| formula | functional | remark | thermochemical threshold Eth(0 K) [eV] |
|---|---|---|---|
| dissociative electron attachment to gas-phase SiH₂FBr yielding Br⁻ and SiH₂F | PBE0-D3(BJ)//ωB97X-D3(BJ) | not checked against measurements | 0.80 |
| gas-phase dissociative electron attachment e⁻ + HfCp(OMe)3 → HfCp(OMe)2 + OCH3⁻ | ωB97M-V//ωB97X-D3(BJ) | not checked against measurements | 3.39 |
| gas-phase dissociative electron attachment e⁻ + BH(OMe)2 → BH(OMe) + OCH3⁻ | CCSD(T)//ωB97X-D3(BJ) | not checked against measurements | 4.31 |
| the gas-phase dissociative ionization e⁻ + InEtCl2 → InCl2 + C2H5⁺ + 2 e⁻ | r2SCAN-D4//ωB97X-D3(BJ) | not checked against measurements | 10.49 |